Calculated properties

* Ti4SiBi2, (101)-cut slab, ~9 Å thick, indexed on the ordered crystal's axes, outermost Ti replaced by Zr: DFT (PBEsol) density of states N(E) averaged over approximately EF ± 0.2 eV 1.183 states/eV per atom
* Mg3Ru2PtSn3 (P-62m, hexagonal), (10-10) surface, film thickness 6.5 Å: BEEF-vdW (remark: doubtful: it includes the strain energy of another functional's geometry) surface energy σ 1.16 J m-2